compound, system, theory, remark, result
low-density non-crystalline InGaZnO₄ (mass density 5.24 g/cm³), "O atom (bonded to 2 Ga; 2.90 Å from the defect) at an O vacancy (charge 0; the missing O was bonded to 1 In, 1 Ga and 1 Zn; nearest metals Ga at 1.5 Å, Zn at 1.7 Å, In at 2.3 Å, Zn at 3.0 Å and Zn at 3.2 Å)", HSE06 on r²SCAN geometries, such values missed their lab check; a learned potential made the glass; the structure isn't a minimum in HSE06, nuclear quadrupole coupling constant C_Q of ¹⁷O 4.85 MHz
amorphous InGaZnO_x (In/Ga/Zn molar ratio 10/1/1), "O atom (bonded to 2 In and 1 Ga; 3.04 Å from the defect) at an O vacancy (charge 0; the missing O was bonded to 2 In and 1 Zn; nearest metals In at 1.7 Å, In at 1.9 Å, Zn at 2.1 Å, In at 3.4 Å and In at 3.5 Å)", r²SCAN, such values missed their lab check; a learned potential made the glass; it may ionize in a larger cell, nuclear quadrupole coupling constant C_Q of ¹⁷O 3.86 MHz; asymmetry η_Q of the quadrupole coupling tensor 0.69